Simulation summary

Pb3CdSn2Te6 in Pm, neutral Sn vacancy (site 2 of 2), 24-atom cell, from the pure elements / hybrid DFT (HSE06) (remark: doubtful: it includes the strain energy of another functional's geometry) / formation enthalpy 1.0 eV
CuMn4O8(100) surface in #12, 3.8 Å film / DFT (PBEsol) / total magnetic moment per atom 1.0 μ_B/atom
Y2CBr2 in #166, two-dimensional (2D) nanosheet, 2 layers / HSE06+D3 / m_e* 0.37 m_e
zinc-blende MgSe in F-43m, Cr substituting for Mg, 12.5% Cr / DFT (r2SCAN) / cell parameter a 5.934 angstrom / average of the 4 shortest interatomic distances from the doping site 2.547 angstrom / volume change per atom -0.642 %
GaAgAu2Ba in #119 / hybrid DFT (HSE06) / near-Fermi-level density of states (DOS, window half-width ≈ 0.2 eV) 0.350 states/eV per atom
antiperovskite GaCr3N, P_N center, 1 in 8 / DFT (LDA) / near-Fermi-level density of states (DOS, window half-width ≈ 0.4 eV) 1.124 states/eV per atom
AcFI2, two-dimensional (2D) nanosheet / HISS / VBM depth below vacuum 7.8 eV
HgPd5As in #123, B_i^0 center, 28-atom cell / optB88-vdW / near-Fermi-level density of states (DOS, window half-width ≈ 0.4 eV) 0.287 states/eV per atom
V5Al2 in C2/m / DFT (PBEsol) (remark: without LO-TO splitting) / highest-frequency Γ mode without LO–TO splitting 371 cm^-1
InAl3Sb2As2 in P1 / PET-OMat-S (machine-learned potential) / excess enthalpy over a mechanical mixture of Cm InAl3Sb4 and Cm InAl3As4 25.75 meV per atom
Fe4YbGe2(100) surface in #136, 10.6 Å film / DFT (PBEsol) / maximum site-projected spin moment 2.067 Bohr magnetons
RuNi2Al3 in P4/mmm, (101) surface, 5.6 Å film / hybrid DFT (HSE06) / near-Fermi-level density of states (DOS, window half-width ≈ 0.2 eV) 0.386 states/eV per atom